r²SCANh run on orthorhombic Ta3O2 (Aem2) finished: net magnetization = 0.0 μB/atom
r²SCAN run on spinel Cu2GeO4 (I41/amd) finished: net magnetization = 0.0 μB/atom
r²SCAN run on hexagonal RhB finished: net magnetization = 0.0 μB/atom
r²SCAN run on monoclinic MgInF5 (C2/c) finished: net magnetization = 0.0 μB/atom
r²SCAN run on PrNiSb (P63/mmc) (remark: 4f moments left out) finished: net magnetization = 0.0 μB/atom
r²SCAN run on tetragonal Fe2Pt (I41/amd) finished: net magnetization = 2.1 μB/atom
r²SCAN run on orthorhombic ScTi2N (Cmmm) finished: net magnetization = 0.0 μB/atom
r²SCAN run on Sc2Au2Sn (P4/mbm) finished: net magnetization = 0.0 μB/atom